DFT results

r2SCAN+rVV10 gives RbCdAuSe2 [Cmme] a Se 4p PDOS per atom integrated over occupied states of 5.0 and a centroid of the occupied Se 4p PDOS (E_VBM = 0) of -2.25 eV.
r2SCAN gives La10In3Te3 [P-62m] a La 5d PDOS per atom integrated over occupied states of 2.2, an occupied La 5d band center relative to the Fermi level of -1.47 eV, a La 4f PDOS per atom integrated over occupied states of 0.1, an occupied La 4f band center relative to the Fermi level of -1.20 eV, an In 5s PDOS per atom integrated over occupied states of 1.2 and an occupied In 5s band center relative to the Fermi level of -5.14 eV.